[r²SCAN+rVV10] unsupported (100) nanosheet comprising 8 cationic layers of t-HfO2 (P42/nmc), 2 adsorbed H2O per face per 37 Å² surface unit cell, indices based on a 3.6 × 3.6 × 5.2 Å unit cell (remark: the same calculation in HSE06 missed its lab check; sensitive to the arrangement of H; the k-mesh can miss a band edge): IE from the bulk valence band edge (two-face mean) = 5.47 eV